First-principles data

Compound & Space group & System & Theory & Remark & Result & observed \\
\hline
monoclinic In5Ga2AsSb6 & Cm, No. 8 & Sn_{Sb} defect (site 4 of 6), 16.7% Sn substitution & DFT (r2SCAN) & - & calculated electronic gap between occupied and empty levels 0.000 eV & - \\
Cu2ZnSnO4 & Pmm2 & - & HSE12s & - & maximum spin magnetic moment on a single atom 0.798 μ_B & - \\
monoclinic Mg3Pb3Cu4In4 & C2/m, No. 12 & - & BEEF-vdW & doubtful: it includes the strain energy of another functional's geometry & excess enthalpy over a mechanical mixture of Cmmm Mg3Cu2In2 and Cmmm Pb3Cu2In2 24.24 meV per atom & - \\
Ni3AgCu4 & Pmm2 & - & DFT-PBEsol & - & N(E) within ~0.4 eV of EF 0.982 states/eV per atom; spin polarization ratio near the Fermi energy -11.92 %; G_VRH 66.74 GPa; E_Hill 178.2 GPa; maximum spin magnetic moment on a single atom 0.176 μ_B; isotropic Poisson ratio (VRH) 0.335 & - \\
LaAuBi2 & P4/nmm & - & SOGGA & - & N(E) within ~0.4 eV of EF 0.413 states/eV per atom & - \\
monoclinic Ag2SiTe3 & P21/c, No. 14 & - & DFT-PBEsol & - & incompressibility 33 GPa & - \\
monoclinic Sn2GeSi(0 0 1) & P21/m, No. 11 & hydrogen-terminated film, 20.9 Å thick & optB86b-vdW & - & ionization potential 4.52 eV & - \\
triclinic Ni8PtSi3 & P-1, No. 2 & pair in the middle configuration & r2SCAN+SOC & doubtful: it includes the strain energy of another functional's geometry & E(pair) − E(isolated defects) -0.364 eV & - \\
orthorhombic Pb3O4 (lead tetroxide) & Pbam, No. 55 & Se_{Pb} defect (site 1 of 2), 1 out of 12 & DFT (r2SCAN) & - & lattice constant b 10.06 Å; c-axis length 3.457 Å; per-atom volume change ΔV/V0 1.928 % & - \\
tetragonal Ni12AgSn3 & P4/mmm, No. 123 & - & PBEsol+DMFT & - & largest persistent d-electron local moment in the paramagnet 0.334 μ_B; largest instantaneous d-shell moment m_inst 1.024 μ_B & - \\
hexagonal Zr2NiAsP & P63/mmc, No. 194 & - & DFT (r2SCAN) & - & a-axis length 3.793 Å; c-axis length 13.43 Å & - \\
tetragonal PdAl4Si(1 1 0) & I41/amd, No. 141 & 6.3 Å slab & hybrid DFT (HSE06) & - & N(E) within ~0.2 eV of EF 0.292 states/eV per atom & - \\
tetragonal Ca2IrCuN & P4/mmm, No. 123 & neutral V_{Ir} defect, 30-atom simulation cell & DFT (r2SCAN) & - & average outward movement of the atoms coordinating the defect site 0.011 Å; maximum displacement of a host atom from its unrelaxed position 0.025 Å & - \\
rhombohedral Cu6Al(11-20) & R-3m, No. 166 & 5.2 Å slab & HISS & - & N(E) within ~0.2 eV of EF 0.278 states/eV per atom & - \\
cubic Fe3Al (triiron aluminide) & Fm-3m, No. 225 & Be_{Fe} defect (next to 4 Al and 4 Fe), 1 out of 24 & DFT (r2SCAN) & - & N(E) within ~0.4 eV of EF 0.671 states/eV per atom; spin polarization ratio near the Fermi energy -48.36 %; total magnetic moment per cell 56.42 μ_B; maximum spin magnetic moment on a single atom 2.725 μ_B & - \\
rhombohedral Sc2Cu3Ga & R-3m, No. 166 & Si_{Ga} defect, 1 out of 4 & SG4 & - & N(E) within ~0.4 eV of EF 0.813 states/eV per atom & - \\
monoclinic AgZrPO5 & C2/c, No. 15 & Ge_{P} defect, 1 out of 4 & HSE12s & - & calculated largest gap near EF 2.932 eV; calculated electronic gap between occupied and empty levels 1.797 eV; total magnetic moment per cell 1 μ_B; maximum spin magnetic moment on a single atom 0.445 μ_B & - \\
orthorhombic Mg2SiO4 (dimagnesium silicate) & Fddd, No. 70 & (0 1 0) surface, 7.0 Å slab & hybrid DFT (HSE06) & - & calculated direct gap Eg,dir 5.059 eV & bulk Mg2SiO4 (forsterite, Pnma): band gap 8.8 eV \\
ThSb (thorium monoantimonide) & - & (110) surface slab, t ≈ 11 Å, outermost Th atoms replaced with Gd & PBEsol+SOC & - & vacuum work function 3.94 eV & - \\
orthorhombic SrCaAg3(0 0 1) & Cmcm, No. 63 & 9.3 Å slab & hybrid DFT (HSE06) & - & N(E) within ~0.2 eV of EF 0.434 states/eV per atom & - \\
monoclinic N2S3Cl2 (chlorothiodithiazyl chloride) & P21, No. 4 & nanosheet, 3-layer slab & HSE03 & doubtful & E_vac − E_CBM 4.15 eV & - \\
monoclinic Hf2Ti2SnS10 & C2/m, No. 12 & nanosheet, number of layers: 1 & rev-vdW-DF2 & doubtful: it includes the strain energy of another functional's geometry & heat of formation -1.30 eV per atom & - \\
CaNiSi2 & P63/mmc & (11-20) surface, 9.6 Å film & DFT (LDA) & - & N(E) within ~0.2 eV of EF 0.434 states/eV per atom & - \\
tetragonal Au5Cu(1 1 0) & P4/mmm, No. 123 & 4.0 Å slab & HISS & - & N(E) within ~0.2 eV of EF 0.267 states/eV per atom & - \\
Bi2Se2Te & R3m & sheet, 1 layer & HSE06+D3 & - & conduction-band effective mass 0.12 m_0 & - \\
monoclinic NbWS2Se2 & C2/m, No. 12 & nanosheet, 2-layer slab & r2SCAN+SOC & - & vacuum work function 5.72 eV & - \\
VNiGa & P63/mmc & (11-20) surface, 8.2 Å film & DFT (LDA) & - & N(E) within ~0.2 eV of EF 0.835 states/eV per atom & - \\
Mg2WMoO6 & R3 & N substituting for O (site 2 of 2), 1 in 24 & DFT-PBEsol & doubtful: the cell isn't fully relaxed & N(E) within ~0.4 eV of EF 0.382 states/eV per atom; spin polarization ratio near the Fermi energy -11.17 %; total magnetic moment per cell 3.66 μ_B; maximum spin magnetic moment on a single atom 1.224 μ_B & - \\
permingeatite (Cu3SbSe4) & - & Mn_{Sb} defect, 1 out of 4 & DFT (LDA) & - & N(E) within ~0.4 eV of EF 0.453 states/eV per atom; spin polarization ratio near the Fermi energy 7.73 %; total magnetic moment per cell 3.188 μ_B; maximum spin magnetic moment on a single atom 3.793 μ_B & - \\
rhombohedral BiInNi2O6 & R3, No. 146 & neutral V_{Ni} defect (site 1 of 2), 40-atom simulation cell & PBEsol+DMFT & - & largest persistent d-electron local moment in the paramagnet 0.780 μ_B; largest instantaneous d-shell moment m_inst 1.439 μ_B & - \\
tetragonal AgBiF4 & I41md, No. 109 & Pb_{Bi} defect, 1 out of 4 & DFT-PBEsol & - & energy of substitution 0.98 eV & - \\
tetragonal CdRh4Zn2Ge & P4/mmm, No. 123 & - & DFT (r2SCAN) & - & N(E) within ~0.4 eV of EF 0.336 states/eV per atom & - \\